{"formula": "hydroxylated (11̄02) surface of α-Al₂O₃ with OH coverages of 4.1 nm⁻² (terminal) and 4.1 nm⁻² (bridging)", "case": "C atom (bonded to 2 O and C, and to O of the surface) of intact adsorbed acetic acid, 0.82 nm⁻² coverage", "xc": "PBEsol ΔSCF on r2SCAN+rVV10 geometries", "remark": "not checked against measurements; a bond of the surface opens", "chemical shift ΔEb of the carbon 1s binding energy relative to carbon bonded to 2 oxygen atoms and to carbon in AcOH vapour [eV]": -0.72}
{"formula": "interstitial O near the interface of amorphous HfO2 on amorphous SiO2", "case": "5.3 Å into the amorphous HfO2 from interface 1, bonded to 2 O at charge +2, bonded to 3 Hf at charge -2", "xc": "HSE06 hybrid DFT", "remark": "one site in one model; this method missed its lab check", "Fermi contact coupling of 17O at the atom carrying the most spin, charge state +1 [MHz]": -56.1}
{"formula": "Ta(CH₃)₃Cl₂* → Ta(CH₂)(CH₃)₂Cl₂* + H* on Ta-precovered, Al-terminated Al₃Ta(110) (17.9 Ta/nm²)", "case": "surface cell area 1.4 nm²", "xc": "harmonic transition-state theory on RPBE//rev-vdW-DF2", "remark": "it may split as it lands; may be too fast, as any rise to the separated fragments isn't counted", "log10 of the rate constant of the forward reaction in s⁻¹ at 200 °C": 11.9, "log10 of the rate constant of the forward reaction in s⁻¹ at 300 °C": 12.2, "log10 of the rate constant of the forward reaction in s⁻¹ at 400 °C": 12.3}
{"formula": "adsorbate-free CoSi₂(111) cut to expose an intact Si-Co-Si sandwich layer", "case": "Ru atom (bonded to 4 O, and to Co of the surface) of intact adsorbed RuO4, 0.91 nm⁻² coverage", "xc": "r2SCAN ΔSCF on r2SCAN+rVV10 geometries", "remark": "not checked against measurements; partly dissociated, with a bond stretched by over 18%; may be in another magnetic state; at best metastable, as a reacted form is lower; a bond of the surface opens; less sure for a transition metal in a compound", "work-function-corrected Ru 3d5/2 binding energy shift vs. Ru with 4 bonded O neighbours in RuO₄ vapour (Φ of the adsorbate-free surface added) [eV]": -10.32, "Ru 3d5/2 binding-energy shift excluding final-state relaxation, with the pre-adsorption surface work function added (reference: Ru bonded to 4 O in gas-phase RuO₄) [eV]": -5.58, "final-state (FS) term of the Ru 3d5/2 CLS (ref. Ru bound to 4 O in RuO₄ gas, adsorbate-free surface WF added) [eV]": -4.74}
{"formula": "zinc blende GaN co-doped with 4.17% Li and 4.17% Ta on the cation sites", "case": "stress-free, Ga₄₄Li₂Ta₂N₄₈ SQS supercell, one configuration", "xc": "r2SCAN+rVV10", "remark": "not checked against measurements", "a-axis lattice parameter [Å]": 4.507}
{"formula": "amorphous Ga-Zn mixed oxide with a molar Ga-to-Zn ratio of 1:1", "case": "Zn atom (with a share of the trapped electrons; neighbours O at 1.96, 2.08 and 2.09 Å; nearest metal Zn at 2.39 Å; 1.78 Å from the defect) at an O vacancy holding one H (charge -1; as H on metal; the missing O was bonded to 1 Ga and 3 Zn; nearest metals Zn at 1.7 Å, Ga at 1.7 Å, Zn at 1.8 Å, Zn at 2.1 Å and Zn at 3.7 Å)", "xc": "LAK on r2SCAN geometries", "remark": "such values missed their lab check; a learned potential made the glass; it may ionize in a larger cell; metals trap two of the electrons", "C_Q(⁶⁷Zn) [MHz]": -21.5, "quadrupolar asymmetry parameter ηQ": 0.08}
{"formula": "reaction Si₃H₈* → SiH₃SiH₂* + SiH₃* on Si-terminated TaSi₂(101̄2) precovered with 7.9 CH₃ per nm²", "case": "surface cell area 1.53 nm²", "xc": "rev-vdW-DF2", "remark": "not checked against measurements; the surface itself rearranges; the layer rearranges into a lower form than its reference; an adsorbed state may be short-lived; it may split as it lands; the layer rearranges into a higher form than its reference, and a lower one may exist; the layer has a lower arrangement that the search missed", "reaction energy for separately adsorbed reactants and products [eV]": -1.06}
{"formula": "wurtzite AlN alloyed with Zn and Sn at 25% and 25% of the cation sites, respectively", "case": "stress-free, Al₂₄Zn₁₂Sn₁₂N₄₈ SQS supercell, one configuration", "xc": "r2SCAN+rVV10", "mean net Bader charge of Zn [e]": 1.10}
{"formula": "the reaction AlH3(N(CH3)3)* → AlH3* + N(CH3)3* on Al/Sc-terminated Al3Sc(111) precovered with 2.5 acac per nm²", "case": "2.03 nm² cell, acac: acetylacetonate", "xc": "r2SCAN+rVV10//rev-vdW-DF2", "remark": "the same calculation in rev-vdW-DF2 missed its lab check on clean surfaces' barriers; it may split as it lands; the barrier may be too high, as the path starts above the reactants' lowest state", "activation energy from the adsorbed reactant [eV]": 1.41}
{"formula": "Br-terminated Si(001)-(2×1)", "case": "neutral Sn atom on Si's site, 2.36 nm² surface cell", "xc": "rev-vdW-DF2//r2SCAN+rVV10", "remark": "r2SCAN+rVV10 missed its lab check", "segregation energy to the first (top) atomic layer from the 9th (negative = energetically favored) [eV]": -0.28, "segregation energy from the ninth to the second atomic layer, negative if favourable [eV]": -0.11, "third-layer segregation energy between the dimer rows, referenced to the ninth layer, negative if favourable [eV]": -0.20, "E_seg(9→3), site below a dimer row, negative = favourable [eV]": 0.04, "E_seg(9→4), inter-row site, negative = favourable [eV]": -0.18, "ΔE_seg (L9 → L4, sub-dimer-row site), <0 favourable [eV]": 0.13}
{"formula": "amorphous In-Zn mixed oxide with a molar In-to-Zn ratio of 1:5", "case": "O atom (bonded to 4 Zn; 3.17 Å from the defect) at an O vacancy (charge 0; the missing O was bonded to 1 In and 3 Zn; nearest metals Zn at 1.7 Å, Zn at 1.9 Å, Zn at 2.0 Å, In at 2.6 Å and Zn at 3.1 Å)", "xc": "LAK on r2SCAN geometries", "remark": "such values missed their lab check; a learned potential made the glass; it may ionize in a larger cell; the sign means little, as η is near 1", "nuclear quadrupole coupling constant C_Q of ¹⁷O [MHz]": -1.84}
{"formula": "elementary step IrH(CO)₄* → Ir(CO)₄* + H* on CO-covered Ir(111) with 5.8 preadsorbed CO per nm²", "case": "surface cell area 1.03 nm²", "xc": "optB88-vdW//rev-vdW-DF2", "remark": "the same calculation in rev-vdW-DF2 missed its lab check on clean surfaces' barriers; the layer rearranges into a higher form than its reference, and a lower one may exist; only an estimate, as no saddle converged", "Ea,app (from the gas-phase reactant) [eV]": -2.12}